Calculated properties

compound & system & theory & remark & result \\
\hline
fluorinated monoclinic HfO2(-111), with 18.3 F per nm² & ligand transfer F* + AlCl3 → Cl* + AlFCl2, which hands Cl to a top Hf atom (originally bonded to 5 F and 3 O), 1.31 nm² cell & r2SCAN+rVV10 & this method missed its lab check on barriers; no saddle was found; other bonds change too; the starting site has a lower form; the surface is metastable, as it has a lower form & activation barrier (from the adsorbed state) 1.64 eV \\
amorphous ternary oxide containing gallium and zinc in a mole ratio of 1 to 5 & Zn atom (bonded to 4 O; 3.66 Å from the defect) at an O vacancy holding two H (charge 0; as two H on metals; the missing O was bonded to 4 Zn; nearest metals Zn at 1.7 Å, Zn at 1.8 Å, Zn at 2.8 Å, Zn at 2.9 Å and Zn at 3.7 Å) & LAK on r2SCAN geometries & such values missed their lab check; a learned potential made the glass & quadrupole coupling C_Q of ⁶⁷Zn -16.4 MHz \\
SiFI2* → SiFI* + I* step on the Si-terminated IrSi(011) slab (axes b < a < c) & - & rev-vdW-DF2 & not checked against measurements & reaction energy (each species adsorbed separately) -0.67 eV \\
crystalline germanium (Fd-3m) with 2.0×10²⁰ cm⁻³ of tellurium impurities occupying 0.463% of the lattice sites & periodic array of neutral dopants, at the undoped r2SCAN lattice, site symmetry -43m & r²SCAN & not checked against measurements & mean nearest-neighbor distance of Te 2.743 Å; displacement of Te from the lattice site 0.00 Å; magnetic moment per dopant 0.35 μB; mean nearest-neighbor distance of the replaced atom in the undoped host 2.458 Å \\
aqueous conversion of [Cd(C2H4NO2)(H2O)4]⁺ (octahedral, singlet, ligand bound by 1 amine N and 1 carboxyl O) to [Cd(C2H4NO2)(H2O)3]⁺ (trigonal bipyramidal, singlet, ligand bound by 1 amine N and 1 carboxyl O) & balanced by liquid water; ligand, in any protonation state: glycinate & LC-ωPBE-D3(BJ)/SMD//B3LYP-D4 with no outer waters & not checked against measurements & standard Gibbs energy change at 25 °C 2.8 kJ/mol \\
an NbOI2-type monolayer of NbOBr2 & at +1% biaxial strain, in a form with the cell's two metals shifted opposite ways, on the polar form's lattice & GGA-PBEsol & not checked against measurements & energy relative to the polar form 8.69 meV per 8-atom cell \\
reaction InF(NH2)(g) + e⁻ → InF(g) + NH2⁺(g) + 2e⁻ & - & B2GP-PLYP-D3(BJ)//ωB97X-D3(BJ) & not checked against measurements & thermochemical threshold energy at 0 K 11.83 eV \\
(2,4-dimethylpentadienyl)(ethylcyclopentadienyl)ruthenium adsorbed on bare monoclinic WO3(001) & coverage 0.92 per nm², intact & r2SCAN+rVV10 & the gap nearly closes, so it's sensitive to the cell and method & nonlocal dispersion term of the adsorption energy -0.69 eV \\